Calculated properties

NbNi [P4/nmm, #129] was studied in PBEsol, where its theoretical band gap equals 0.00 eV.

Within r2SCAN, a neutral C-on-Ge antisite (next to 2 C) in Ge2Si3C5 [Imm2] (50-atom cell) is found to have a density of states within about 0.4 eV of the Fermi level of 0.068 states/eV per atom.

Within PBEsol, Sc₄AsSe₄ [I4/m, #87] is found to have a volume of 21.6 Å³ per atom.

MgAg₆Bi [P-6m2, #187] was studied in HSE06, where its density of states within about 0.4 eV of the Fermi level equals 0.299 states/eV per atom.

A V_{Pd}⁰ center in Pd₂NiTe₆ [P-31m, #162] (27-atom supercell) was studied in HSE06, where its density of states within about 0.4 eV of the Fermi level equals 0.403 states/eV per atom.

Br substituting for Se in Ag3NO3Se [R3c] (1 in 4) was studied in SCAN+rVV10, where its net spin moment of the cell equals 1 μB and its largest spin moment on one atom equals 0.193 μB.

Within PBEsol, a Ga_{Si} center in V₃Si [C2, #5] (1 out of 8) is found to have a substitution energy of 1.41 eV.

Within HSE12+SOC, CsPdBr₃ [C2/m, #12] is found to have a mean electron effective mass of 3.22 electron masses.

Ga₂AlN₂P(100) [Imm2, #44] (t_film = 10.2 Å) was studied in HSE06, where its ionization potential equals 6.00 eV.

The (110) surface of NbNiCuAl [F-43m] (6.3 Å film) was studied in r2SCAN+rVV10, where its density of states within about 0.2 eV of the Fermi level equals 0.619 states/eV per atom.

Within DD-r2SCANH, a Ce_{Sr} center (6-fold site) in palmierite-type Sr₃V₂O₈ (1 out of 6) is found to have a theoretical gap between filled and empty levels of 0.000 eV, a net spin moment of the cell of 2 μB and a largest spin moment on one atom of 0.999 μB.

The (110) surface of Sc3Ir2Cu [P4/mmm] (6.7 Å film) was studied in r2SCAN, where its theoretical band gap equals 0.00 eV.

The (100) surface of tetragonal YOCl [P4/nmm] (5.8 Å film) was studied in r2SCAN, where its ionization potential equals 6.25 eV.

Within r2SCAN+SOC, a Bi_{Pb} center in La₅Pb₃S [P6₃/mcm, #193] (1 out of 12) is found to have a density of states within about 0.4 eV of the Fermi level of 0.685 states/eV per atom.

Within HSE06, AgBiTe₂ [R-3m, #166] is found to have a theoretical widest gap near the Fermi level of 0.362 eV and a theoretical gap between filled and empty levels of 0.362 eV. Measurements on AgBiTe2 (rocksalt (B1), Fm-3m) find a band gap of 0.3 eV.

Within BEEF-vdW, Pt₂SeS [P4/mmm, #123] is found to have a transverse speed of sound in a polycrystal of 1.632 km/s and an elastic Debye temperature of 210.3 K.

A Hf_{Ti} center (next to 3 C) in Ti₅Al₂C₂N [R-3m, #166] (1 out of 20) was studied in r2SCAN, where its substitution energy equals 0.35 eV.

A Vac_{V}⁰ center (site 1 of 4) in V₆WGe [Amm2, #38] (32-atom supercell) was studied in BEEF-vdW, where its density of states within about 0.4 eV of the Fermi level equals 1.020 states/eV per atom.

Sr₄As₂ClBr [P2/m, #10] was studied in PET-OMAD-S (machine-learned potential), where its bulk modulus equals 30 GPa.

Hf2TiO6 [P42/mnm] was studied in PBEsol (remark: without LO-TO splitting), where its highest zone-center phonon frequency equals 791 cm⁻¹.

Within r2SCAN, N substituting for As in In3AlP2As2 [Amm2] (1 in 8) is found to have a lattice constant a of 4.111 Å, a lattice constant b of 8.252 Å, a lattice constant c of 11.61 Å, a mean distance from the doped site to its 4 nearest neighbours of 2.185 Å and a change in volume per atom of -3.885 %.

The (100) surface of Tl2HgBr4 [C2/m] (11.8 Å film) was studied in AM05, where its theoretical band gap equals 2.38 eV.

CaBi₂O₆(11-20) [P-31m, #162] (t_film = 8.3 Å) was studied in r2SCAN, where its electron affinity equals 6.29 eV.

Hf2Ta2Se2TeS5 [Cm] was studied in r2SCAN (remark: doubtful: it includes the strain energy of another functional's geometry), where its energy of mixing from HfTaSeTe3 and HfTaSeS3 in the Pm structure equals 12.69 meV/atom.

PtSbSe [Pmn21] was studied in r2SCAN+D3(BJ), where its formation energy equals -0.45 eV per atom.

The (110) surface of Hf2Ti3CN4 [I4mm] (6.5 Å film) was studied in rMS-RPBEl (remark: doubtful: it includes the strain energy of another functional's geometry), where its surface energy equals 1.30 J/m².

Within HSEsol, VCr2Mn [I4/mmm] is found to have a density of states within about 0.4 eV of the Fermi level of 0.331 states/eV per atom.

Within LDA, a V_{Ni}⁰ center in beta-NiC₂O₄ (28-atom supercell) (remark: not the ground state) is found to have a net spin moment of the cell of 3.948 μB and a largest spin moment on one atom of 1.143 μB.

ZrPtCuAl [F-43m] was studied in EAM (force field), where its volume equals 16.8 Å³ per atom.

A (110)-oriented film of Sn (about 8 Å thick, with silicon in place of the outermost tin) was studied in BLYP, where its work function equals 3.71 eV.

Within r2SCAN+rVV10, a Cu_{Al}⁰ center in TiCuAl [P-6m2, #187] (36-atom supercell, elemental reference states) is found to have a formation energy of 1.11 eV.

Within PBEsol, HgBiAs(11-20) [P3m1, #156] (t_film = 10.2 Å) (remark: doubtful) is found to have a work function of 4.18 eV.